Simulation summary

r²SCAN+rVV10 run on tetragonal HgK2Po4Sn [I-42m] finished: n-type DOS effective mass = 0.18 m_0, conduction-band effective DOS at 300 K = 1.9e+18 per cm³, ΔE to next CB = 2.21 eV, hole effective mass mh* = 0.48 m_0, m*_DOS,h = 0.92 m_0, effective valence band density of states (300 K) = 2.2e+19 per cm³